compound & symmetry & case & method & remark & result & expt. \\
\hline
CsBiF6 & R-3 & (11-20) surface & r²SCAN & - & surface energy per unit area 0.11 J m⁻² & - \\
ZnTlLiS$_{2}$ & #119 & - & r2SCANh & - & net spin moment 0.00 μ_B/atom & - \\
Ir$_{2}$Ac$_{5}$O$_{12}$ & #12 & - & r²SCAN & - & cell volume per atom 16.8 Å3/atom & - \\
cubic GaN & - & - & HSE06 & - & calculated lowest direct bandgap 3.00 eV; calculated band gap in the presence of spin-orbit coupling 3.00 eV & band gap 3.23 eV (β, 300 K, direct), band gap 3.28 eV (zincblende) \\
YbB4 & P4/mbm & (111) surface & r2SCAN+rVV10 & - & vacuum work function 3.59 eV & - \\
AlGaCu$_{2}$Se$_{2}$S$_{2}$ & #5 & - & the study of doping limits (r2SCAN, against HSE06's band edges) & - & n-type doping limit below the CBM 0.87 eV; lowest Fermi level attainable by p-type doping, referenced to the VBM -0.19 eV & - \\
Re3Co & P63/mmc & (10-10) surface & r²SCAN & - & surface energy per unit area 2.96 J m⁻² & - \\
MnAu$_{3}$I$_{6}$O$_{18}$ & #2 & - & HSE06 & - & calculated lowest direct bandgap 1.50 eV & - \\
orthorhombic-I HfO2 & Pbca & - & derived from HSE06, and from the study of self-trapping (r2SCAN, with the carrier's self-interaction removed), with any spin-orbit correction & - & calculated energy gap, corrected for any spin-orbit coupling, minus the depth of the self-trapped hole (STH) state measured from the VBM 4.24 eV & - \\
Bi$_{3}$SbTe$_{6}$ & #11 & - & r²SCAN & - & net spin moment 0.00 μ_B/atom & - \\
epsilon-Sn$_{2}$Au & - & - & r2SCAN+rVV10 & - & mass density 9.95 g/cm3; formation energy with respect to competing phases -3 meV/atom; cohesive energy of the solid 3.69 eV per atom; electronic density of states at the Fermi level N(E$_{F}$) 0.29 per eV per atom & density 10.168 g/cm³ (296.9 K, specific gravity of alloy at this composition) \\
SnHgAg$_{2}$Te$_{2}$Se$_{2}$ & #1 & (101) surface plane & r2SCAN+rVV10 & perhaps lowered by a distortion & surface energy per unit area 0.34 J m⁻² & - \\